First-principles data

Ga₄PtRh₃La₂ (P4̄m2) by r2SCAN → density of states at the Fermi level with spin-orbit coupling 0.51 per eV per atom
Ca2In2O5 (Ima2) by r2SCAN+SOC → spin-orbit-induced spin splitting in the valence band 0.00 meV, conduction-electron spin splitting 0.00 meV
MgTi3N4 (Cmmm) by r2SCAN → reflectance dip wavelength 610 nm, reflectivity at the dip wavelength 16 %
In₂Pd₆Sb (P6̄2m) by r2SCAN → mean Bader charge on palladium atoms -0.33 e, mean Bader charge on indium atoms 0.68 e, mean Bader charge on antimony atoms 0.59 e
Zr₂Sc₆N (C2/c) by r2SCAN → shear modulus G 42.9 GPa, Young's modulus of elasticity 108 GPa, ν 0.26, density 3.97 g/cm^3, incompressibility K 75.1 GPa, universal anisotropy index (5G_V/G_R + K_V/K_R − 6) 0.17
HfCrCo (Imma) by r2SCAN → absorptive part of the interband relative permittivity at 0.5 eV 52, absorptive part of the interband relative permittivity at 0.75 eV 52, absorptive part of the interband relative permittivity at 1 eV 39, absorptive part of the interband relative permittivity at 1.25 eV 36, absorptive part of the interband relative permittivity at 1.5 eV 31, absorptive part of the interband relative permittivity at 2 eV 26
PdNaH₂ (P4/mmm) by r2SCAN → avg. Bader vol. (Na) 8.2 Å³, avg. Bader vol. (Pd) 22.5 Å³, avg. Bader vol. (H) 6.2 Å³
AgNiCaGe (P4/nmm) by r2SCAN → absorptive part of the interband relative permittivity at 3 eV 6.1, absorptive part of the interband relative permittivity at 5 eV 4.7
AgGdSrTe₂Se (Cmcm) by r2SCAN+rVV10 → normalized first moment of the occupied Te 5s projected density of states about the VBM -10.64 eV, 5p orbital population per Te atom (occupied states) 4.9, normalized first moment of the occupied Te 5p projected density of states about the VBM -2.06 eV, 4p orbital population per Se atom (occupied states) 4.9, normalized first moment of the occupied Se 4p projected density of states about the VBM -2.84 eV
Sc₃GeN₂ (P6₃/mmc) by r2SCAN → theoretical energy gap 0.00 eV
Sr12Ag6Al (Im-3) by r2SCAN → E_form -0.17 eV per atom
Cu₄Na₂S₃ (C2/m) by r2SCAN → mean Bader charge on sodium atoms 0.86 e, mean Bader charge on copper atoms 0.37 e, mean Bader charge on sulfur atoms -1.07 e
Sn₃PdRh₂Sc₃ (P6̄2m) by r2SCAN → E_form -0.89 eV per atom
Cr₈FeZn₃S₁₆ (R3m) by r2SCAN → avg. Bader vol. (Zn) 13.3 Å³, avg. Bader vol. (Fe) 13.2 Å³, avg. Bader vol. (Cr) 9.6 Å³, avg. Bader vol. (S) 23.0 Å³
VHf₂B₂ (P4/mbm) by r2SCAN → E_form -0.68 eV per atom
PdBaTe (I4₁md) by r2SCAN+rVV10 → DOS effective mass m_d* of the conduction band 0.28 m₀, effective density of states for electrons at T = 300 K 3.7e+18 cm⁻³, ΔE to next CB 0.74 eV, hole mass 0.41 m₀, effective hole mass for density of states calculations 2.1 m₀, VB effective density of states at 300 K 7.5e+19 cm⁻³
NbTa₂ (P3̄m1) by r2SCAN → average interband ε₂ between 800 and 2500 nm 32
La₂PS (P4/mmm) by r2SCAN+rVV10 → plasma frequency ω_p 4.23 eV, root-mean-square Fermi velocity 7.27 ×10⁵ m/s, resistivity–mean free path product (ρλ) 20.1 ×10⁻¹⁶ Ω m², minimum plasma frequency 4.17 eV, maximum Drude plasma frequency 4.37 eV, resistivity–mean free path product along the best axis 19.5 ×10⁻¹⁶ Ω m²
V₃Se₄ (C2/m) by r2SCAN → E_form -1.05 eV per atom
CaLaC4 (C2/m) by r2SCAN → V/N 16.5 Å³/atom
Zr₂AsSe₆ (C2/m) by r2SCAN+rVV10 → distance between the nearest arsenic and selenium atoms 2.65 angstrom, distance between the nearest zirconium and selenium atoms 2.66 angstrom
C32H20CrF10O4P2 (P-1) by r2SCAN+rVV10 → distance between the nearest hydrogen and carbon atoms 1.08 angstrom, distance between the nearest carbon and oxygen atoms 1.15 angstrom, distance between the nearest carbon and fluorine atoms 1.33 angstrom, closest C–C contact distance 1.39 angstrom, distance between the nearest carbon and phosphorus atoms 1.82 angstrom, distance between the nearest chromium and carbon atoms 1.87 angstrom
MnLa₇Cl₁₂ (R3̄) by r2SCAN+rVV10 → electron effective mass along c 0.63 m₀
HfCrAgS₄ (Imma) by r2SCAN → bandgap pressure coefficient α_P -32.5 meV/GPa, theoretical slope of E_g versus the natural logarithm of volume 2.64 eV, theoretical hydrostatic deformation potential of the lowest direct gap (dE/d ln V) 2.64 eV, volume scaling exponent of the magnetic moment 0.43, incompressibility K 81.2 GPa